DFT results

We ran PBEsol on rescaled r²SCAN geometries on a freestanding 0.47-nm-diameter nanowire oriented along the [2-1-10] direction of Ti (titanium) (P63/mmc, hexagonal) (3 atoms per repeat) and found that its largest atomic moment, m_max is 0.47 μB, its algebraically smallest magnetic moment on any atom (largest moment defined as positive) is 0.42 μB and its sum of local magnetic moments per 3-atom cell is 1.35 μB.
We ran r²SCAN on a freestanding 0.58-nm-diameter nanowire oriented along the [001] direction of HfSi2 (hafnium disilicide) (Cmcm, orthorhombic) (6 atoms per repeat, as Hf2Si4) (remark: its moments are unsure; another spin state competes) and found that its largest atomic moment, m_max is 0.00 μB.
When a free-standing 0.66 nm thick (112) film of NbP (I41md) (6 atomic layers, unlike faces with the top one Nb-terminated, with 3.4 F atoms/nm² adsorbed in an ordered layer on the top face) is calculated with PBEsol on rescaled r²SCAN geometries (remark: functionals differ widely on its moments), the largest atomic moment, m_max is 0.00 μB.
We ran r²SCAN on a free-standing 0.65 nm thick (11-20) film of MoP (P-6m2) (4 atomic layers, with 5.6 Cl atoms/nm² adsorbed in an ordered layer on the top face) (remark: magnetic here, unlike the bulk, perhaps spuriously; functionals differ widely on its moments) and found that its largest atomic moment, m_max is 1.19 μB, its algebraically smallest magnetic moment on any atom (largest moment defined as positive) is -0.39 μB and its sum of local magnetic moments per 9-atom cell is 0.89 μB.